r2SCAN+D3(BJ) run on γ-H₄NBr, 2D slab, 2L finished: cleavage energy = 0.46 J/m^2
r2SCAN+rVV10 run on SnGeSe₃ (space group No. 162), 2D slab, 1L finished: cleavage energy = 0.31 J/m^2
rVV10 run on ilmenite-type SnTiO3 (space group R-3), sheet, 2 layers finished: cleavage energy = 0.34 J/m^2
DFT (LDA) run on Sb₂SSeTe (space group No. 12), 2D slab, 1L finished: cleavage energy = 0.24 J/m^2
DFT (LDA) run on CdSn₂O₂Br₂ (space group No. 12), 2D slab, 3L finished: cleavage energy = 0.21 J/m^2
vdW-DF-C09 run on NbS₂ (space group No. 187), 2D slab, 1L finished: cleavage energy = 0.58 J/m^2
rVV10 run on HfSeTe (space group No. 12), 2D slab, 1L finished: cleavage energy = 0.39 J/m^2
r2SCAN+D3(BJ) run on Zr3S2Se4 (space group C2/m), sheet, 3 layers finished: cleavage energy = 0.37 J/m^2
r2SCAN+D3(BJ) run on Pt₅Se₇Te₃ (space group No. 8), 2D slab, 2L finished: cleavage energy = 0.54 J/m^2
r2SCAN+D3(BJ) run on InSbS (space group No. 12), 2D slab, 2L finished: cleavage energy = 0.32 J/m^2
rVV10 run on Sn₂PtSe₆ (space group No. 12), 2D slab, 1L finished: cleavage energy = 0.42 J/m^2
r2SCAN+rVV10 run on W2SeTe3 (space group P21/m), sheet, 2 layers finished: cleavage energy = 0.38 J/m^2
rVV10 run on SnFBr (space group No. 11), 2D slab, 3L finished: cleavage energy = 0.54 J/m^2
SevenNet-l3i5+D3(BJ) (machine-learned potential) run on HfSn2Se6 (space group P-31m), sheet, 3 layers finished: cleavage energy = 0.36 J/m^2
r2SCAN+D3(BJ) run on In₄S₃Se₃ (space group No. 6), 2D slab, 1L finished: cleavage energy = 0.37 J/m^2
rVV10 run on W₅S₇Se₃ (space group No. 8), 2D slab, 1L finished: cleavage energy = 0.45 J/m^2